| Compound | Symmetry | System | Theory | Lattice parameter along the a axis [angstrom] | Cell parameter along the b axis [angstrom] | Unit-cell parameter c [angstrom] | Average bond length at the dopant site (4 nearest neighbors) [angstrom] | Relative variation of the volume per atom [%] |
|---|---|---|---|---|---|---|---|---|
| monoclinic Rh10GeAs4 | #12 | Ag at the Rh position (site 4 of 5), site fraction 1/30 | r2SCAN | 6.980 | 4.029 | 16.65 | 2.614 | 0.567 |